Simulation summary

Within r²SCAN, Fe6ZnGe (space group P4/mmm, tetragonal) (-0.8% biaxial strain in the (001) plane) is found to have a volume of 12 Å³ per atom. Within PET-OMAD-S (machine-learned potential), InGaAsBi (space group P3m1, trigonal) is found to have a volume of 30 Å³ per atom. YZr3N4 (space group Pm-3m, cubic) was studied in MACE-MPA-0 (machine-learned potential), where its volume equals 13 Å³ per atom. Within r2SCAN+D3(BJ), Hf2VC2 (space group R-3m, rhombohedral) is found to have a volume of 13 Å³ per atom.